| Crystal | Symmetry | experiment | Method | Formation energy [eV/atom] |
|---|---|---|---|---|
| cadmium selenide CdSe | P3₂21, #154 | CdSe (α, P63mc): formation enthalpy = -142 kJ/mol (298.15 K, third-law evaluation of vapour pressures, Knudsen torsion effusion) | HSE06+D3 | -0.63 |
| FeVMoO7 | P-1 | - | r2SCAN+U+rVV10 | -1.97 |
| cobalt germanide Co₃Ge₂ | Pmma, #51 | - | r2SCAN meta-GGA | -0.04 |
| yttrium tungsten oxide Y₃WO₇ | Cmcm, #63 | - | r2SCAN+U+rVV10 | -3.47 |